First-principles data

1. Tl2BrF3 in No. 12: r2SCAN+rVV10 shifted to the HSE06 gap onset of direct absorption at 1 per μm 2.84 eV, theoretical onset above band gap 0.16 eV, onset of direct absorption at 10 per μm 3.56 eV, direct absorption at 589 nm 0.00 per μm, efficiency of an ideal solar cell 0.5 μm thick by direct absorption 6.0 %
2. C13H10Cl2O3 in No. 2: r2SCAN+rVV10 shifted to the HSE06 gap onset of direct absorption at 1 per μm 3.85 eV, theoretical onset above band gap 0.02 eV, onset of direct absorption at 10 per μm 3.88 eV, direct absorption at 589 nm 0.00 per μm, efficiency of an ideal solar cell 0.5 μm thick by direct absorption 0.2 %
3. BaAcAgS3 in No. 63: r2SCAN+rVV10 shifted to the HSE06 gap onset of direct absorption at 1 per μm 3.35 eV, theoretical onset above band gap 0.48 eV, onset of direct absorption at 10 per μm 3.81 eV, direct absorption at 589 nm 0.00 per μm, efficiency of an ideal solar cell 0.5 μm thick by direct absorption 1.9 %
4. KNaSnF6 in No. 149: r2SCAN shifted to the HSE06 gap onset of direct absorption at 1 per μm 8.26 eV, theoretical onset above band gap 0.31 eV, onset of direct absorption at 10 per μm 8.58 eV, direct absorption at 589 nm 0.00 per μm, efficiency of an ideal solar cell 0.5 μm thick by direct absorption 0.0 %
5. BaGeO2S in Cmcm: r2SCAN shifted to the HSE06 gap onset of direct absorption at 1 per μm 4.37 eV, theoretical onset above band gap 0.18 eV, onset of direct absorption at 10 per μm 5.59 eV, direct absorption at 589 nm 0.00 per μm, efficiency of an ideal solar cell 0.5 μm thick by direct absorption 0.0 %
6. C8H4O4Sn in C2: r2SCAN+rVV10 shifted to the HSE06 gap onset of direct absorption at 1 per μm 3.46 eV, theoretical onset above band gap 0.04 eV, onset of direct absorption at 10 per μm 4.39 eV, direct absorption at 589 nm 0.00 per μm, efficiency of an ideal solar cell 0.5 μm thick by direct absorption 1.2 %
7. C10H13AgO2S2 in P-1: r2SCAN+rVV10 shifted to the HSE06 gap onset of direct absorption at 1 per μm 4.12 eV, theoretical onset above band gap 0.37 eV, onset of direct absorption at 10 per μm 4.64 eV, direct absorption at 589 nm 0.00 per μm, efficiency of an ideal solar cell 0.5 μm thick by direct absorption 0.1 %
8. Cs2TeCl4F2 in No. 139: r2SCAN+rVV10 shifted to the HSE06 gap onset of direct absorption at 1 per μm 3.78 eV, theoretical onset above band gap 0.35 eV, onset of direct absorption at 10 per μm 3.78 eV, direct absorption at 589 nm 0.00 per μm, efficiency of an ideal solar cell 0.5 μm thick by direct absorption 0.3 %
9. PbCdCl4 in No. 12: r2SCAN+rVV10 shifted to the HSE06 gap onset of direct absorption at 1 per μm 4.82 eV, theoretical onset above band gap 0.35 eV, onset of direct absorption at 10 per μm 5.10 eV, direct absorption at 589 nm 0.00 per μm, efficiency of an ideal solar cell 0.5 μm thick by direct absorption 0.0 %
10. YTiBO5 in No. 15: r2SCAN shifted to the HSE06 gap onset of direct absorption at 1 per μm 4.49 eV, theoretical onset above band gap 0.12 eV, onset of direct absorption at 10 per μm 4.81 eV, direct absorption at 589 nm 0.00 per μm, efficiency of an ideal solar cell 0.5 μm thick by direct absorption 0.0 %
11. lithium iodide in No. 194: r2SCAN shifted to the HSE06 gap + spin-orbit coupling onset of direct absorption at 1 per μm 5.09 eV, theoretical onset above band gap 0.05 eV, onset of direct absorption at 10 per μm 5.57 eV, direct absorption at 589 nm 0.00 per μm, efficiency of an ideal solar cell 0.5 μm thick by direct absorption 0.0 %
12. KNa2IrBr6 in No. 146: r2SCAN+rVV10 shifted to the HSE06 gap onset of direct absorption at 1 per μm 3.40 eV, theoretical onset above band gap 0.04 eV, onset of direct absorption at 10 per μm 3.57 eV, direct absorption at 589 nm 0.00 per μm, efficiency of an ideal solar cell 0.5 μm thick by direct absorption 1.7 %
13. M-antimony(III) oxyfluoride: r2SCAN+rVV10 shifted to the HSE06 gap onset of direct absorption at 1 per μm 4.82 eV, theoretical onset above band gap 0.46 eV, onset of direct absorption at 10 per μm 5.08 eV, direct absorption at 589 nm 0.00 per μm, efficiency of an ideal solar cell 0.5 μm thick by direct absorption 0.0 %
14. tribasic copper chloride in No. 12: r2SCAN shifted to the HSE06 gap onset of direct absorption at 1 per μm 3.59 eV, theoretical onset above band gap 0.40 eV, onset of direct absorption at 10 per μm 4.29 eV, direct absorption at 589 nm 0.00 per μm, efficiency of an ideal solar cell 0.5 μm thick by direct absorption 0.8 %
15. Rb2LiBaCl5 in Cmc21: r2SCAN+rVV10 shifted to the HSE06 gap onset of direct absorption at 1 per μm 6.51 eV, theoretical onset above band gap 0.10 eV, onset of direct absorption at 10 per μm 7.30 eV, direct absorption at 589 nm 0.00 per μm, efficiency of an ideal solar cell 0.5 μm thick by direct absorption 0.0 %
16. niobia in No. 5: r2SCAN shifted to the HSE06 gap onset of direct absorption at 1 per μm 3.89 eV, theoretical onset above band gap 0.62 eV, onset of direct absorption at 10 per μm 3.96 eV, direct absorption at 589 nm 0.00 per μm, efficiency of an ideal solar cell 0.5 μm thick by direct absorption 0.1 %
17. KLi2CeCl6 in No. 146: r2SCAN+U shifted to the HSE06 gap onset of direct absorption at 1 per μm 6.50 eV, theoretical onset above band gap 1.65 eV, onset of direct absorption at 10 per μm 6.77 eV, direct absorption at 589 nm 0.00 per μm, efficiency of an ideal solar cell 0.5 μm thick by direct absorption 0.0 %
18. MgMnGa4Se8 in No. 5: r2SCAN+rVV10 shifted to the HSE06 gap onset of direct absorption at 1 per μm 2.93 eV, theoretical onset above band gap 0.10 eV, onset of direct absorption at 10 per μm 3.32 eV, direct absorption at 589 nm 0.00 per μm, efficiency of an ideal solar cell 0.5 μm thick by direct absorption 5.6 %
19. Zr(PO4)F in No. 15: r2SCAN shifted to the HSE06 gap onset of direct absorption at 1 per μm 6.28 eV, theoretical onset above band gap 0.14 eV, onset of direct absorption at 10 per μm 6.45 eV, direct absorption at 589 nm 0.00 per μm, efficiency of an ideal solar cell 0.5 μm thick by direct absorption 0.0 %
20. C6H14O2S2 in No. 2: r2SCAN+rVV10 shifted to the HSE06 gap onset of direct absorption at 1 per μm 5.84 eV, theoretical onset above band gap 0.21 eV, onset of direct absorption at 10 per μm 6.37 eV, direct absorption at 589 nm 0.00 per μm, efficiency of an ideal solar cell 0.5 μm thick by direct absorption 0.0 %
21. Sr2Si5N8 in No. 31: r2SCAN shifted to the HSE06 gap onset of direct absorption at 1 per μm 4.71 eV, theoretical onset above band gap 0.25 eV, onset of direct absorption at 10 per μm 5.23 eV, direct absorption at 589 nm 0.00 per μm, efficiency of an ideal solar cell 0.5 μm thick by direct absorption 0.0 %
22. Cs2LiAsS4 in No. 36: r2SCAN+rVV10 shifted to the HSE06 gap onset of direct absorption at 1 per μm 3.05 eV, theoretical onset above band gap 0.05 eV, onset of direct absorption at 10 per μm 3.78 eV, direct absorption at 589 nm 0.00 per μm, efficiency of an ideal solar cell 0.5 μm thick by direct absorption 3.8 %
23. Na2Ca3NpS6 in No. 12: r2SCAN shifted to the HSE06 gap onset of direct absorption at 1 per μm 2.97 eV, theoretical onset above band gap 0.14 eV, onset of direct absorption at 10 per μm 3.62 eV, direct absorption at 589 nm 0.00 per μm, efficiency of an ideal solar cell 0.5 μm thick by direct absorption 3.6 %
24. BaCuFeF7 in No. 5: r2SCAN+U shifted to the HSE06 gap onset of direct absorption at 1 per μm 4.32 eV, theoretical onset above band gap 0.07 eV, onset of direct absorption at 10 per μm 5.69 eV, direct absorption at 589 nm 0.00 per μm, efficiency of an ideal solar cell 0.5 μm thick by direct absorption 0.0 %